{"formula": "(0001) hexagonal Ru3Ta surface", "sg": "#187", "xc": "the study of adsorption in HSE06 (starting from r²SCAN's structures)", "E_ads(H) from HSE06 [eV]": -0.96, "HSE06 adsorption energy of CO [eV]": -2.11, "HSE06-calculated ΔE_H* − ΔE_CO* [eV]": 1.14}